formula	space group	case	theory	remark	magnetic moment [μB per atom]
orthorhombic MnNi5	Cmmm, #65	-	hybrid DFT (HSE06)	-	1.33
orthorhombic Mn2OsSi	Pmmm, #47	+1.2% (100) biaxial strain	DFT (r2SCAN)	doubtful	0.50
tetragonal NaTbO2	I41/amd, #141	-1% (001) biaxial strain	DFT (PBEsol)	-	1.50
cubic Re2CoGa	F-43m, #216	-	DFT (r2SCAN)	-	0.48
trigonal MoV2S4Se2	P-3m1, #164	-	vdW-DF2	-	0.23
VSe2	R-3m	-	DFT (LDA)	-	0.00
orthorhombic Mg5TiGa2	C222, #21	-	hybrid DFT (HSE06)	-	0.26
rhombohedral CoPtF6	R-3, #148	-	revM11	-	0.38
MnIr2	Cmmm	-	BEEF-vdW	-	0.84
cubic HfIrCoAl	F-43m, #216	-	optB86b-vdW+SOC	-	0.24
tetragonal MgMnO2	P4/mmm, #123	-	HSE12s	not the ground state	1.25
monoclinic wolframite-type CuWO4	P2/c	+2% biaxial strain in the (010) plane	DFT (PBEsol)	not the ground state	0.16
Nb2CoNi3Si4	C222	-	rMS-RPBEl	-	0.12
tau-manganese aluminum	-	+1% axial strain in the [100] direction	hybrid DFT (HSE06)	-	1.84
tetragonal Mn4Fe2GeSi	P-4m2, #115	pressurized to 16 GPa	DFT (PBEsol)	-	0.51
hexagonal Cd2MnO3	P63mc, #186	-	DFT (LDA)	not the ground state	0.80
tetragonal Co5NiAl2	I4/mmm, #139	-	DFT (r2SCAN)	-	0.94
monoclinic LiLu2RuO6	P21/c, #14	-	r2SCAN-L	-	0.30
stannite-type CuMn2InSe4	-	-	PBEsol+SOC	-	0.00
MoMn2Al	Fm-3m	-1.5% biaxial strain in the (001) plane	DFT (r2SCAN)	doubtful	1.33
tetragonal CaRuO4	I41/a, #88	under biaxial strain of +1% in the (001) plane, other dimensions fixed	r2SCAN+rVV10	-	0.00
orthorhombic ordered Fe2Sb0.5As0.5	Imma, #74	-	vdW-DF2	-	1.63
trigonal BaFeRuO6	P312, #149	-	DFT (r2SCAN)	-	0.67
tetragonal Co2AlSi	P4/mmm, #123	-	hybrid DFT (HSE06)	-	0.36